* InV2O5 (Cmcm), (023) surface: r²SCAN E_vac − EF 4.3 eV
* IrLa6O12 (R-3): HSE calculated band gap 2.3 eV
* FrDySe2 (R-3m): r²SCAN+rVV10 elastic shear modulus 25 GPa, Young's modulus 62 GPa
* CSnZr2 MAX phase (P63/mmc): r²SCAN bulk elastic modulus 137 GPa
* Ba7Bi4IrO20Rh3Sr (P1): HSE calculated minimum direct energy gap 1.23 eV, calculated energy gap including spin-orbit interaction 0.81 eV
* ordered Mg0.25Cd0.75Se (P-43m): r²SCAN+rVV10 bulk elastic modulus 53 GPa
* Au3BaPt2 (P6/mmm): r²SCAN V/N 21 Å³ per atom
* Ag3F8Ta (I422): r²SCAN heat of formation -2.4 eV/atom
* AlCo2Ni5 (P4/mmm), pair: Co Ni: a learned potential, in random cells that it relaxed and DFT didn't ordering energy ΔE_ord from a machine-learned interatomic potential, in cells optimised with that potential and not with DFT 31 meV/atom
* Ba3O6Te (P21/c): r²SCAN magnetization M 0.0 μB per atom
* Cu12CdZn5Ge5PoSe24 (C2), temperature: 300: Boltzmann equation in PET-MAD, on a structure that the potential relaxed and DFT didn't off-diagonal fraction κOD/κL at 300 K (phonon Boltzmann transport, MLFF) 15.06 %, MLIP-BTE ratio of four-phonon to total scattering for heat-conducting modes at T = 300 K 14.2 %, phonon mean free path at which the normalized cumulative κL reaches 0.5 (BTE with an MLFF, T = 300 K) 80.5 nm, lattice contribution to the a-axis thermal conductivity at 300 K (MLFF + BTE) 1.87 W/(m K), lattice thermal conductivity along the b axis at 300 K from the Boltzmann transport equation with a machine-learning potential 1.59 W/(m K), lattice thermal conductivity κL in the c direction at 300 K from the phonon BTE with a machine learning interatomic potential 1.77 W/(m K)
* CaPd2O5 (P-1): r²SCAN calculated minimum direct energy gap 1.55 eV